DFT results

formula & system & method & remark & result \\
\hline
CH$_{3}$ overlayer on CoSi$_{2}$(110) with both Co and Si exposed & 1.21 nm² cell & rev-vdW-DF2 & not checked against measurements; a forced packing, past saturation & coverage-averaged adsorption energy at 13.2/nm², per adsorbate, negative when stable -1.35 eV \\
adlayer of cymene on Ru(10-11) & 1.59 nm² cell, cymene: p-cymene & optB88-vdW//rev-vdW-DF2 & not checked against measurements & coverage-averaged adsorption energy at 0.6/nm², per adsorbate, negative when stable -2.82 eV; coverage-averaged adsorption energy at 1.3/nm², per adsorbate, negative when stable -2.59 eV; coverage-averaged adsorption energy at 1.9/nm², per adsorbate, negative when stable -2.50 eV \\